Computed values

## CdRb2SeSO6 (space group R-3m), R-3m atomic arrangement with 100% mixed pairs
PBEsol results
density: 4.505 g/cm³
mean distance to the nearest neighbour: 1.940 Å
lattice constant a: 5.657 Å
lattice constant c: 39.13 Å